HfZrN$_2$ (C2/m, No. 12), uniaxially strained by -3.6% along [010]; DFT-LDA; DOS within ~0.2 eV of E$_F$: 0.296 states/eV per atom